Calculated properties

A neutral Pd vacancy in Ba2Pd6SiAs in R-3m (30-atom cell) was studied in GGA-PBEsol, where its density of states within about 0.4 eV of the Fermi level equals 0.367 states/eV per atom.
Within HSE, a neutral Si-on-C antisite in Sc3SiC in Pm-3m (35-atom cell) is found to have a density of states within about 0.4 eV of the Fermi level of 0.367 states/eV per atom.
A neutral Cr-on-Au antisite (site 2 of 3) in CrAu5 in Cmmm (24-atom supercell) was studied in GGA-PBEsol, where its mean outward shift of the defect site's first shell of neighbours equals -0.012 Å and its largest shift of a host atom equals 0.110 Å.
The (010) surface of Sn5BiSe6 in C2/m (12.4 Å film) was studied in HSE12, where its density of states within about 0.2 eV of the Fermi level equals 0.233 states/eV per atom.